[DD-RSH-CAM] anatase (titanium dioxide), As incorporated on the O sublattice (remark: this charge state isn't settled): As off-site displacement, q = +7 = 2.34 Å